* Sr2TiMnO6 (space group P4/mmm): SevenNet-l3i5+D3(BJ) (machine-learned potential) (remark: not the ground state) atomic volume 12 Å³ per atom
* Li3AlGa2S3Se3 (space group No. 8), V_Li⁰ (site 2 of 2), cell size N_atoms = 36: rVV10 average outward breathing displacement of the defect's nearest neighbours 0.035 Å, maximum host-atom displacement 0.115 Å